Compound, Space group, Case, Theory, Remark, Result
rhombohedral perovskite LaAlO3, -, "Mg atom occupying an Al lattice site (Mg_Al), lowest-energy configuration for each charge state", HSEsol, "rough, as the host's stress is far from linear; not checked against measurements", pressure coefficient of the transition level's height above the valence band (+1/0) -6 meV/GPa; pressure coefficient of the transition level's depth below the conduction band (+1/0) -6 meV/GPa
quartz (SiO2), P3221, "Fe at an interstitial site (Fe_i), lowest-energy configuration for each charge state", hybrid DFT (HSE06), energies and stresses disagree on it; not checked against measurements, pressure coefficient of the transition level's height above the valence band (+2/+1) 59 meV/GPa; pressure coefficient of the transition level's depth below the conduction band (+2/+1) 46 meV/GPa
bixbyite In2O3, Ia-3, "Re on In's site, in its lowest form at each charge", hybrid DFT (HSE06), an unsure charge correction; not checked against measurements, pressure coefficient of the transition level's height above the valence band (+3/+2) -29 meV/GPa; pressure coefficient of the transition level's depth below the conduction band (+3/+2) 66 meV/GPa